Calculated properties

With EAM (force field), we obtain for NiCu3 [Pm-3m] a mean atomic volume of 11.6 A^3/atom.
Calculations on cubic Hf₃N₄ [I-43d, no. 220] with HSE06@PBE yield a calculated E_g of 2.99 eV. Experimentally, Hf3N4 (cubic Th3P4 type, I-43d) has a band gap of 1.8 eV (nearly direct; spectroscopy combined with theory, soft X-ray spectroscopy).